Calculated properties

PuRh3 (Pm-3m) | LDA+SOC | electronic density of states near the Fermi level (within about 0.4 eV) 2.288 states/eV per atom
Pt5S3Se5Te2 (P3m1, no. 156) | DFT (LDA) (remark: doubtful: it relaxed to a cell whose proportions differ from the given one's by over 8%) | electronic density of states near the Fermi level (within about 0.4 eV) 0.294 states/eV per atom
Sr3YPt8 (Cm, no. 8), neutral Sr vacancy (V_Sr) (next to 12 Pt and 4 Sr), 36-atom cell | DFT (r2SCAN) | electronic density of states near the Fermi level (within about 0.4 eV) 0.562 states/eV per atom
Ti2VMo5N4 (Pmm2), neutral Ti vacancy (site 1 of 2), 24-atom cell | DFT (r2SCAN) | electronic density of states near the Fermi level (within about 0.4 eV) 0.544 states/eV per atom
WZnAl2 (I-4m2, no. 119), neutral Al-on-Zn antisite defect (Al_Zn), 36-atom cell | hybrid DFT (HSE06) | electronic density of states near the Fermi level (within about 0.4 eV) 0.090 states/eV per atom
Sn7Ge2Si7 (P2, no. 3), neutral Sn-on-Ge antisite defect (Sn_Ge), 32-atom cell | DFT (LDA) | electronic density of states near the Fermi level (within about 0.4 eV) 0.045 states/eV per atom
LaPdZn2Si (Imm2, no. 44), In replacing Si (In_Si), 20% In | rev-vdW-DF2 | electronic density of states near the Fermi level (within about 0.4 eV) 0.512 states/eV per atom
Sc2Ni5Cu5 (Pmmm), Ti substituting for Sc (next to 10 Cu and 8 Ni), 1 in 4 | DFT (PBEsol) | electronic density of states near the Fermi level (within about 0.4 eV) 0.825 states/eV per atom
tau-manganese aluminum (P4/mmm, no. 123), Mg replacing Mn (Mg_Mn), 1 in 16 | DFT (PBEsol) | electronic density of states near the Fermi level (within about 0.4 eV) 0.600 states/eV per atom | spin polarization near the Fermi level -37.72 % | net magnetic moment of the simulation cell (spin only) 33.38 Bohr magnetons | maximum atom-resolved spin moment 2.478 Bohr magnetons
Zr7TiN8 (P4/mmm, no. 123), neutral N vacancy (V_N) (site 4 of 4), 32-atom cell | DFT (r2SCAN) | electronic density of states near the Fermi level (within about 0.4 eV) 0.372 states/eV per atom
ZrW2MoN2 (P4mm, no. 99), B replacing N (B_N) (next to 1 Mo and 5 W), 25% B | r²SCAN+SOC | electronic density of states near the Fermi level (within about 0.4 eV) 0.588 states/eV per atom
Nb10Mo (C2/m, no. 12) | DFT (PBEsol) | electronic density of states near the Fermi level (within about 0.4 eV) 1.276 states/eV per atom
TaNbCo2Cu2 (Cm, no. 8) | hybrid DFT (HSE06) | electronic density of states near the Fermi level (within about 0.4 eV) 0.842 states/eV per atom
La2Pd3Ge5 (C2/c, no. 15), neutral Ge interstitial (Ge_i), 40-atom cell | DFT (PBEsol) | electronic density of states near the Fermi level (within about 0.4 eV) 0.352 states/eV per atom
MnPd14Cu (P4/mmm), Pt substituting for Pd (site 4 of 5), 1 in 28 | N12 | electronic density of states near the Fermi level (within about 0.4 eV) 1.410 states/eV per atom | spin polarization near the Fermi level 3.60 % | net magnetic moment of the simulation cell (spin only) 11.47 Bohr magnetons | maximum atom-resolved spin moment 3.796 Bohr magnetons
orthorhombic Cu2GeSe3 (Imm2), Si substituting for Cu, 1 in 10 | HSE12 (remark: doubtful: the average over energy may be far from the value at the Fermi level itself, and can even change the other way) | electronic density of states near the Fermi level (within about 0.4 eV) 0.090 states/eV per atom